DFT results

With LAK on r2SCAN geometries, we obtain for an O atom (bonded to 3 In and 1 Zn; 3.49 Å from the defect) at an O vacancy holding two H (charge 0; as two H on metals; the missing O was bonded to 3 In and 1 Ga; nearest metals In at 2.1 Å, Ga at 2.2 Å, In at 2.4 Å, In at 2.4 Å and Ga at 3.7 Å) in In-Ga-Zn oxide (amorphous, 3:2:1 metal atomic ratio) (remark: such values missed their lab check; a learned potential made the glass) a ¹⁷O quadrupole coupling C_Q (eQV_zz/h) of 3.39 MHz.